At the MS0 level, PdPbF6 [R-3m] shows a calculated largest energy gap near the Fermi level of 2.220 eV and a calculated HOMO-LUMO energy gap ΔEHL of 2.220 eV.